DFT results

Compound  Space group  System  Theory  Result
Mn₂AlPd₉  No. 164  -  r2SCAN+rVV10  net spin moment 0.79 Bohr magnetons per atom
TiCuAl6  Fm-3m  -  HSE03  Poisson's ratio νH in the Hill approximation 0.256; longitudinal wave velocity of the polycrystalline aggregate 7.119 km s⁻¹; S-wave velocity of the polycrystalline material 4.077 km s⁻¹; elastic-constant Debye temperature TD 542.8 K
RbPdH3  P63/mmc  -  MGGAC  average DOS within approximately ±0.2 eV of the Fermi level 0.113 states/eV per atom
monoclinic Cu₂GeS₃  -  -1.5% biaxial strain in the (001) plane  DFT (r2SCAN)  mean atomic volume 17.9 Å3/atom
VSe₄  No. 124  on the lattice of NbSe4  LDA+SOC  average DOS within approximately ±0.2 eV of the Fermi level 0.371 states/eV per atom
Sr₂ZnCdO₂Se₂  No. 8  -  DFT-PBEsol  directionally averaged hole effective mass (harmonic mean) 0.395 m₀; Hill shear modulus 24.70 GPa; VRH Young's modulus 64.94 GPa; Poisson's ratio νH in the Hill approximation 0.315; longitudinal wave velocity of the polycrystalline aggregate 4.204 km s⁻¹
In2MnSnS4  I-42m  -  DFT (r2SCAN)  net spin moment 0.00 Bohr magnetons per atom
MgTiAuCu  No. 216  -  EAM (force field)  mean atomic volume 17.3 Å3/atom
SrRuO4F  C2/m  -  DFT-PBEsol  formation enthalpy -1.73 eV atom⁻¹
Ba₂Sr₂Zn  No. 123  -  rMS-RPBEl  mean atomic volume 55.8 Å3/atom
SnBeSeTe  No. 186  -  hybrid DFT (HSE06)  theoretical band gap Eg 0.74 eV
MoAlB₄  No. 71  -  PET-OMat-S (machine-learned potential)  mean atomic volume 8.6 Å3/atom